| formula | system | method | remark | result |
|---|---|---|---|---|
| AlN(10-10) surface with every topmost Al capped by one OH and every topmost N by one H | - | HSE06 ΔSCF on r²SCAN+rVV10 geometries | its lab check passed, but had no case like this; the surface is metastable, as it has a lower form; its calibration, in a metal, may not carry over | bulk-like Al 2p3/2 binding energy at about 6 Å depth (vacuum-level reference, calibrated using one measured line) 78.31 eV |
| Si(100)-(2×1):Cl with Cl–Si–Si–Cl dimers | Si atom (in SiH3; bonded to 3 H, and to Si of the surface) of reacted Si2H6 (split into ClH3Si (with Cl from the slab, with no bond to the surface) and SiH3 (on Si)), coverage 0.85 per nm² | r²SCAN+rVV10 | other products may be lower | length of the Si–H bond 1.48 Å; d(Si_ads–Si_surf) 2.36 Å; height z (z = 0 at the top heavy atom of the adsorbate-free surface) 0.3 Å |
| F adatom on Co(0001) | - | rev-vdW-DF2 | - | shortest interfacial F–Co bond, adsorbate F to surface Co 2.06 Å |
| initially bare α-quartz SiO2(0001), closed by siloxane bridges, after adsorbing 4.9 HCl per nm² | 1.44 nm² cell | r²SCAN+rVV10 | a rebuilt layer, which a real surface needn't reach | mean atoms-in-molecules (AIM) charge by Bader partitioning for added Cl with Si coordination number 1 -0.78 e; mean bonded Cl-Si interatomic distance, added Cl attached to 1 Si 2.062 Å |
| a-HfO2 (6.7 OH/nm²) | O atom (in C5HF6O2; bonded to C, and to Hf of the surface) of reacted hexafluoroacetylacetone (enol) (split into C5HF6O2 (on Hf) and H (on O)), coverage 0.84 per nm² | PBEsol ΔSCF on r²SCAN+rVV10 geometries | its lab check passed, but had no case like this; one small patch, and a learned potential made the glass; other products may be lower | EB(O 1s) (adsorbate-free surface E_vac = 0, calibrated to one experimental line) 536.40 eV; ΔBE(O 1s) vs. the substrate peak 1.89 eV |
| amorphous InGaZnO4 | Ga atom (bonded to 4 O; 2.69 Å from the defect) at interstitial H (charge -1; as a hydroxyl; nearest metals Zn at 2.6 Å, Ga at 2.7 Å, In at 2.7 Å, Zn at 2.8 Å and Ga at 2.8 Å) | LAK on r²SCAN geometries | such values missed their lab check; a learned potential made the glass; metals trap two of the electrons, and in HSE06 such forms are almost never as stable as charge +1 | ⁷¹Ga quadrupolar coupling constant C_Q -16.4 MHz |
| amorphous InZnO_x (In/Zn = 5/1) | O atom (bonded to 4 In; 3.35 Å from the defect) at an O vacancy holding two H (charge 0; as two H on metals; the missing O was bonded to 3 In; nearest metals In at 2.0 Å, In at 2.1 Å, In at 2.3 Å, In at 2.8 Å and In at 3.3 Å) | LAK on r²SCAN geometries | such values missed their lab check; a learned potential made the glass; the sign means little, as η is near 1 | C_Q (e²qQ/h) of ¹⁷O -2.86 MHz |
| pair of identically oriented InSe monolayers undergoing interlayer slip from AbbA BccB to AbbA CaaC stacking | under a vertical pressure of 2 GPa, sites lettered from the bottom, anions in capitals | DFT-LDA | not checked against measurements | second-order 2D elastic constant C11 of a single sheet 57.5 N/m; second-order 2D elastic constant C12 of a single sheet 16.5 N/m |